Fe2W (I4/mmm) by r2SCAN => E_f 0.12 eV/atom